Simulation summary

Crystal; Case; Functional; Remark; E − Ewz [meV per formula unit]
h-BN-like bulk GaN (layers kept flat) with 12.5% of the cations replaced by Ca and 4.17% of the N atoms removed for charge compensation; fully relaxed, single Ga42Ca6N46 SQS; PBEsol; not checked against measurements; 319.7
rocksalt-structured Al0.75Sc0.25N with substitutional Ge (18.8% of cation sites) and charge-compensating cation vacancies (6.25% of cation sites); fully relaxed, single Al24Sc12Ge9N48 SQS; r2SCAN; the same calculation in r2SCAN+rVV10 missed its lab check; 240.0
zinc blende Al0.67Sc0.33N with Ca on 6.25% of the cation sites and compensating vacancies on 2.08% of the N sites; stress-free, one quasi-random Al29Sc16Ca3N47 cell; r²SCAN+rVV10; not checked against measurements; 138.6
zinc blende Al0.75Sc0.25N with Zn on 8.33% of the cation sites and O on 8.33% of the anion sites; stress-free, one quasi-random Al32Sc12Zn4N44O4 cell; HSE06 on r²SCAN+rVV10 geometries; not checked against measurements; 102.3
rock salt-type ZnO:Cd (8.33% of cations); fully relaxed, single Zn44Cd4O48 SQS; r²SCAN+rVV10; this method missed its lab check; 141.4
zinc and niobium co-doped GaN, rocksalt phase, at 8.33% and 4.17% of the cation sites, respectively; fully relaxed, single Ga42Zn4Nb2N48 SQS; r²SCAN+rVV10; this method missed its lab check; 792.5
layered hexagonal (held flat) Al0.75Sc0.25N with Gd on 4.17% of the cation sites; stress-free, one quasi-random Al34Sc12Gd2N48 cell; LDA; not checked against measurements; 94.8
Mg-Zr co-doped h-BN-like AlN (16.7% Mg, 16.7% Zr of cation sites), constrained to be planar; fully relaxed, single Al32Mg8Zr8N48 SQS; r²SCAN+rVV10; not checked against measurements; 101.5